splitting of Ti(HCl)(NH)* into Ti(NH)* + HCl* on the mixed nitrogen/titanium-terminated TiN(100) surface | harmonic transition-state theory on r²SCAN+rVV10//rev-vdW-DF2 (remark: the same calculation in rev-vdW-DF2 missed its lab check on barriers; freeing the products takes more than this barrier; only an estimate, as no saddle converged; a reactant or product has no intact minimum; further bonds break past the saddle) | 200 °C forward rate constant, log10(k/s⁻¹): 8.9 | 300 °C forward rate constant, log10(k/s⁻¹): 9.7 | 400 °C forward rate constant, log10(k/s⁻¹): 10.2
the reaction Al(N(CH3)2)(Cp)* → Al(Cp)* + N(CH3)2* on Al-terminated RuAl(100) | RPBE//rev-vdW-DF2 | activation energy from the adsorbed reactant: 0.58 eV
polar orthorhombic (Pca21) HfO2, (001) film at +2% biaxial strain, uniform polarization reversal through the tetragonal structure | HSE06 on r²SCAN+rVV10 geometries (remark: not checked against measurements; the tetragonal structure is no minimum here, so the path may pass by others) | ΔE$_{sw}$ (switching barrier): 83.1 meV per formula unit
amorphous 1:1:2 indium-gallium-zinc oxide, O atom (neighbours Ga at 1.92 Å (which has 4 O), Zn at 1.97 Å (4 O), Zn at 1.99 Å (4 O), Zn at 2.05 Å (4 O); 2.48 Å from the defect) at an O vacancy (charge +2; the missing O was bonded to 1 In and 3 Zn; nearest metals Zn at 2.0 Å, Zn at 2.0 Å, Zn at 2.3 Å, In at 2.4 Å and In at 3.3 Å) | LAK ΔSCF on r²SCAN geometries (remark: not checked against measurements; a learned potential made the glass; includes a lasting rearrangement of the glass; without the cell's charged background, about 0.2 eV higher per unit of positive charge) | E$_B$(O 1s) − ⟨E$_B$(O 1s, defect-free film)⟩: 0.88 eV